First-principles data

crystal & symmetry & case & method & remark & surface energy σ [J/m2] \\
\hline
(110)-oriented tetragonal ZrTiPdIn surface & No. 99 & 6.4 Å thin film & PBEsol & - & 1.52 \\
MgSc3Ir2 & P4/mmm & (110) surface, 8.8 Å film & rev-vdW-DF2 & doubtful: it includes the strain energy of another functional's geometry & 1.51 \\
(110)-oriented tetragonal ordered MgIn0.75Ga0.25 surface & No. 123 & 4.5 Å thin film & HSE12 & doubtful: it includes the strain energy of another functional's geometry & 0.66 \\
(10-10)-oriented hexagonal triiron aluminide surface & No. 194 & 8.8 Å thin film & MEAM (force field) & - & 1.94 \\
(110)-oriented orthorhombic AuAgCu2 surface & No. 47 & 6.6 Å thin film & r²SCAN+SOC & - & 1.14 \\
(110)-oriented orthorhombic K2Pd3Se4 surface & No. 69 & 10.9 Å thin film & HISS & doubtful: it includes the strain energy of another functional's geometry & 0.89 \\
(100)-oriented tetragonal CaMgGa2Al surface & No. 119 & 10.6 Å thin film & r²SCAN & - & 1.04 \\
(11-20)-oriented rhombohedral AcCuF6 surface & No. 166 & 3.6 Å thin film & HSE06 & - & 0.38 \\
(100)-oriented monoclinic Mn3Zn2Ga2 surface & No. 12 & 9.0 Å thin film & r²SCAN & doubtful: it includes the strain energy of another functional's geometry & 1.35 \\
(11-20)-oriented trigonal ordered In0.25Al0.75As0.5Sb0.5 surface & No. 156 & 8.5 Å thin film & PBEsol & - & 0.45 \\
Pd2Te3 & R-3c & (10-11) surface, 5.8 Å film & PBEsol & - & 0.53 \\
(010)-oriented monoclinic Pb2HgO2Cl2 surface & No. 12 & 3.9 Å thin film & PBEsol & - & 0.27 \\
(100)-oriented triclinic Li2TlMnBr6 surface & No. 2 & 15.6 Å thin film & PBEsol & - & 0.14 \\
(11-20)-oriented rhombohedral Co2NiCu surface & No. 160 & 3.7 Å thin film & PBEsol & - & 2.61 \\
(110)-oriented monoclinic scandium niobate surface & No. 12 & 3.7 Å thin film & r²SCAN+rVV10 & - & 0.80 \\
(100)-oriented monoclinic MgPb4Se5 surface & No. 12 & 12.2 Å thin film & optPBE-vdW & doubtful: it includes the strain energy of another functional's geometry & 0.48 \\
(100)-oriented tetragonal Fr2PtH2 surface & No. 139 & 6.6 Å thin film & HSE06 & doubtful: it includes the strain energy of another functional's geometry & 0.51 \\
ScHfIrCo & F-43m & (110) surface, 4.5 Å film & PBEsol & - & 1.81 \\
(11-20)-oriented rhombohedral Cs3K2AgSb2 surface & No. 166 & 9.3 Å thin film & optPBE-vdW & doubtful: it includes the strain energy of another functional's geometry & 0.37 \\
(101)-oriented tetragonal TiZn surface & No. 123 & 9.0 Å thin film & PET-MAD-S 1.6 (machine-learned potential) & - & 1.92 \\
(110)-oriented cubic TaCoCuAl surface & No. 216 & 8.4 Å thin film & OFR2 & doubtful: it includes the strain energy of another functional's geometry & 2.26 \\
(001)-oriented tetragonal Sc4TiSb5 surface & No. 139 & 14.4 Å thin film & vdW-DF2 & doubtful: it includes the strain energy of another functional's geometry & 0.43 \\
(100)-oriented orthorhombic HfIrGe surface & No. 62 & 9.7 Å thin film & r²SCAN & - & 1.97 \\
(11-20)-oriented trigonal AuCu2InSn4 surface & No. 164 & 10.8 Å thin film & r²SCAN & - & 0.61 \\